compound	case	method	remark	result
product-side complex in the gas-phase protolytic ligand exchange MoOF4 + HI → MoOF3I + HF	multiplicity = 1	ωB97X-D3(BJ)	-	S − ΣS(free reactants) at 298 K, 1 bar -117.7 J/(mol K); Hirshfeld fragment charge (first reactant) -0.07 e
tetragonal (P42/nmc) ZrO2 with Ga on 12.5% of the cation sites and compensating vacancies on 3.12% of the O sites	clamped to the polar phase's (001) plane at 0% biaxial strain, in its own lowest orientation, one quasi-random Zr28Ga4O62 cell	r2SCAN+rVV10	the tetragonal cell is distorted, and is tetragonal only on average	mean net Bader charge of Ga 1.97 e; mean net Bader charge of Zr 2.69 e; mean net Bader charge of O -1.34 e